First-principles data

Task: estimate the r2SCAN+rVV10 result for an inhibitor layer of 1-hexene (bound by BuCHCH2 → BuCHCH2*) on bare Mo(110) slab (1.54 nm² supercell, coverage of 0.7 molecules/nm²) (remark: another form of the layer is likelier).
Answer: average carbon–molybdenum distance for the bonds that attach the adsorbate to the surface 2.39 Å, mean Bader charge of the largest adsorbed fragment of a molecule -0.86 e and μ_cell(inhibited) − μ_cell(uninhibited), positive for the positive end outward 0.52 e Å